First-principles data

molybdenum diphosphide (Cmc21), +1.6% biaxial strain parallel to (001) | GGA-PBEsol | density of states within about 0.2 eV of the Fermi energy: 0.179 states/eV per atom | ΔE vs. the undeformed cell: 8.729 meV atom⁻¹ | average in-plane stress (σ_xx + σ_yy)/2 (tensile > 0): 5.950 GPa
B2 ruthenium aluminide (Pm-3m), [001], [110] shear strain component = +1.5% | HISS | density of states within about 0.2 eV of the Fermi energy: 0.551 states/eV per atom | Fermi velocity averaged over the Fermi surface: 7.190 10⁵ m/s | ΔE vs. the undeformed cell: 1.349 meV atom⁻¹ | tangential stress: 2.134 GPa
C2MoV2 (Cmc21), constrained to the V2CrC2 lattice | r²SCAN | density of states within about 0.2 eV of the Fermi energy: 0.519 states/eV per atom
NbSnPtSe6 (R3) | BEEF-vdW | density of states within about 0.2 eV of the Fermi energy: 0.396 states/eV per atom
Heusler Co2FeGa, -0.8% biaxial strain parallel to (001) | mBEEF | density of states within about 0.2 eV of the Fermi energy: 0.309 states/eV per atom | Fermi velocity averaged over the Fermi surface: 5.611 10⁵ m/s | degree of spin polarisation around E_F: 26.59 % | highest spin magnetic moment among all atomic sites: 2.859 Bohr magnetons | ΔE vs. the undeformed cell: 1.523 meV atom⁻¹ | average in-plane stress (σ_xx + σ_yy)/2 (tensile > 0): -2.437 GPa
InNb8 (I4/mmm) | HSE | density of states within about 0.2 eV of the Fermi energy: 0.834 states/eV per atom
BiTi2 (I4/mmm), P = 4 GPa | r²SCAN | density of states within about 0.2 eV of the Fermi energy: 1.023 states/eV per atom
Al5CuNi4 (P3m1), P = 2 GPa | SOGGA | density of states within about 0.2 eV of the Fermi energy: 0.518 states/eV per atom